## HgZnTe2 (mercury zinc telluride) (R3m)
r²SCAN+rVV10 results
Te 5p orbital occupancy per atom: 4.9
occupied Te 5p band center relative to the valence band maximum: -2.66 eV

## intermetallic Sr6PdAu2 (Pnnm)
DFT-r2SCAN results
Pd 4d orbital occupancy per atom: 9.8
centroid of the occupied Pd 4d PDOS (EF = 0): -2.87 eV
Au 5d orbital occupancy per atom: 9.9
centroid of the occupied Au 5d PDOS (EF = 0): -4.85 eV

## intermetallic SrPt2CuAl (I-4m2)
DFT-r2SCAN results
Pt 5d orbital occupancy per atom: 9.3
centroid of the occupied Pt 5d PDOS (EF = 0): -3.40 eV
Cu 3d orbital occupancy per atom: 9.8
centroid of the occupied Cu 3d PDOS (EF = 0): -2.55 eV
Al 3p orbital occupancy per atom: 2.2
centroid of the occupied Al 3p PDOS (EF = 0): -3.77 eV

## LaScCu2As4 (lanthanum scandium copper arsenide) (P4mm)
DFT-r2SCAN results
La 5d orbital occupancy per atom: 2.2
La 4f orbital occupancy per atom: 0.2
centroid of the occupied La 4f PDOS (EF = 0): -1.76 eV
Sc 3d orbital occupancy per atom: 1.9
centroid of the occupied Sc 3d PDOS (EF = 0): -2.35 eV
Cu 3d orbital occupancy per atom: 9.7

## KLiPbCl6 (potassium lithium lead chloride) (P312)
r²SCAN+rVV10 results
K 3p orbital occupancy per atom: 6.0
occupied K 3p band center relative to the valence band maximum: -10.83 eV
Pb 6s orbital occupancy per atom: 1.3
occupied Pb 6s band center relative to the valence band maximum: -7.40 eV
Pb 6p orbital occupancy per atom: 1.6
Cl 3p orbital occupancy per atom: 5.5

## CsMnFeCl6 (cesium manganese iron chloride) (P312)
r²SCAN+U+rVV10 results
Cs 5p orbital occupancy per atom: 6.0
occupied Cs 5p band center relative to the valence band maximum: -6.81 eV
Mn 3d orbital occupancy per atom: 5.2
occupied Mn 3d band center relative to the valence band maximum: -2.64 eV
Fe 3d orbital occupancy per atom: 5.8
occupied Fe 3d band center relative to the valence band maximum: -6.47 eV

## intermetallic HfCoPdGa (F-43m)
DFT-r2SCAN results
Ga 4s orbital occupancy per atom: 1.1
centroid of the occupied Ga 4s PDOS (EF = 0): -7.46 eV
Ga 4p orbital occupancy per atom: 2.6
centroid of the occupied Ga 4p PDOS (EF = 0): -3.51 eV

## intermetallic Fe2Ni7 (P-31m)
DFT-r2SCAN results
Fe 3d orbital occupancy per atom: 6.7
centroid of the occupied Fe 3d PDOS (EF = 0): -3.27 eV
Ni 3d orbital occupancy per atom: 8.8
centroid of the occupied Ni 3d PDOS (EF = 0): -2.32 eV

## manganese metasilicate (Pbcn)
r²SCAN+U results
Mn 3d orbital occupancy per atom: 5.2
occupied Mn 3d band center relative to the valence band maximum: -2.48 eV
Si 3p orbital occupancy per atom: 0.9
occupied Si 3p band center relative to the valence band maximum: -6.07 eV
O 2p orbital occupancy per atom: 5.2
occupied O 2p band center relative to the valence band maximum: -4.38 eV

## SrNb7O9 (strontium niobium oxide) (P4/mmm)
DFT-r2SCAN results
Nb 4d orbital occupancy per atom: 3.5
centroid of the occupied Nb 4d PDOS (EF = 0): -3.67 eV
O 2p orbital occupancy per atom: 4.9
centroid of the occupied O 2p PDOS (EF = 0): -6.30 eV

## SrCmVO4 (Aem2)
r²SCAN+U results
O 2p orbital occupancy per atom: 5.0
occupied O 2p band center relative to the valence band maximum: -4.21 eV

## intermetallic NbIrCuGa (F-43m)
DFT-r2SCAN results
Ga 4s orbital occupancy per atom: 1.1
occupied Ga 4s band center relative to the valence band maximum: -7.73 eV
Ga 4p orbital occupancy per atom: 2.6
occupied Ga 4p band center relative to the valence band maximum: -3.86 eV